First-principles data

Task: estimate the SCAN+rVV10 result for ordered KAgSe₀.₅Te₀.₅ (P6̄m2).
Answer: formation energy -0.7 eV per atom

Q: What does LAK give for ordered La₂YSn₀.₅Si₀.₅C (I4/mmm) (remark: doubtful: the cell and its end members may not have kept one structure)?
A: The energy of mixing from Y6SnSiC2 and La6SnSiC2 in the Fm-3m structure is 36.60 meV/atom.

Task: estimate the SCAN+rVV10 result for AuBaGe₂In (I4̄m2).
Answer: formation energy -0.5 eV per atom

Q: What does r2SCAN meta-GGA give for NiRhY₂ (P4/mmm)?
A: The mean Fermi velocity is 5.162 10⁵ m/s, the shear modulus (Hill average) is 37.04 GPa, the Young's modulus (Hill average) is 99.02 GPa, the elastic constant C11 is 151.1 GPa, the elastic constant C12 is 76.75 GPa and the elastic constant C13 is 73.55 GPa.

Q: What does SevenNet-l3i5 (machine-learned potential) give for AlB2-type vanadium diboride (P6/mmm)?
A: The lowest optical phonon at the zone centre (negative if imaginary) is 313.8 cm⁻¹.

Task: estimate the r2SCAN meta-GGA result for MoPt₂Ru₄Ta (I4/mmm).
Answer: lowest optical phonon at the zone centre (negative if imaginary) -60.22 cm⁻¹

Task: estimate the r2SCAN meta-GGA result for InB3Sb4 (R3m) (at 10 GPa).
Answer: lattice constant a 3.523 Å, lattice constant c 42.95 Å, density 6.844 g/cm³, mean distance to the nearest neighbour 2.268 Å and mean distance from the Sb site to its first shell of neighbours 2.187 Å

Q: What does HSE06 hybrid DFT give for Co₄Ge₄Zr₃ (Immm) ((001)-plane biaxial strain: -2.4%, cell clamped out of plane)?
A: The density of states within about 0.4 eV of the Fermi level is 0.374 states/eV per atom, the energy relative to the unstrained cell is 23.93 meV/atom and the mean in-plane stress, positive in tension is -11.63 GPa.